Crystal, Space group, Functional, Electronic DOS in a window of about ±0.4 eV centered on the Fermi energy [states/eV per atom]
NbWRu2Ni4Si10, C2, DFT (PBEsol), 0.287